DFT results

Within r²SCAN+rVV10, the reaction [C4H4N]* + MoO2Cl2 → Cl* + [C4H4N]MoO2Cl* at a full inhibitor layer of pyrrole (bound by pyrrole → C4H4N* + ½ H2; 3.9 per nm²) on clean TiN (100) facet (1.78 nm² supercell) (remark: its electronic state is in doubt; other bonds change too) is found to have a d(Mo–N) of the reacting pair at the TS of 2.03 Å, a d(Cl–Ti) of the reacting pair at the TS of 2.31 Å and a d(Mo–Cl) of the reacting pair at the TS of 3.53 Å. Within r²SCAN+rVV10, the reaction Mo(NtBu)2(NMe2)2 → Mo(NtBu)2(NMe2)* + NMe2* (Mo(NtBu)2(NMe2)2 = bis(tert-butylimido)bis(dimethylamido)molybdenum) at a full inhibitor layer of (dimethylamino)trimethylsilane (bound by SiMe3(NMe2) → SiC5H14N* + ½ H2; 2.0 per nm²) on bare Mo(110) (1.54 nm² cell) (remark: the inhibitors move aside, over an unknown barrier) is found to have a shorter reacting Mo–N bond distance at the saddle point of 2.25 Å and a longer of the two reacting Mo-N distances at the TS of 2.84 Å. The reaction Mo(CO)6 → Mo(CO)5* + CO at a full inhibitor layer of butanoic acid (bound by nPrCOOH + NH2* → C4H7O2* + NH3; 4.3 per nm²) on a-Si3N4 with 4.3 NH2/nm² and 4.3 NH/nm² (1.16 nm² supercell) was studied in r²SCAN+rVV10 (remark: one patch of a glass that a learned potential made; the slab has a lower form), where its d(Mo–N) of the reacting pair at the TS equals 2.83 Å and its d(Mo–C) of the reacting pair at the TS equals 3.17 Å.